First-principles data

Within r2SCAN+rVV10, N substituting for O at the 180° domain wall on (100) in ferroelectric orthorhombic (Pca2_1) Hf0.5Zr0.5O2 (with the tetragonal pattern reversed and the polar layers in register, cations ordered in planes that alternate along c, charge -1, defect at (0.25, 0.25, 0.25) of the non-polar parent's cell, 4-fold O site, one defect per 51 Å² of wall) is found to have a shortest bond of N (at its best place at the wall) of 2.08 Å, a Bader charge of N (at its best place at the wall) of -1.70 e, a shortest bond of N (in its preferred domain) of 2.08 Å and a Bader charge of N (in its preferred domain) of -1.70 e.

the reaction CH2C(O)CHC(CH2)O* → CH2CCHC(CH2)O* + O* on Si-terminated PtSi(011) (axes b < a < c) was studied in r2SCAN+rVV10//rev-vdW-DF2 (remark: not checked against measurements; the surface itself rearranges), where its reaction energy (each species adsorbed separately) equals 0.54 eV.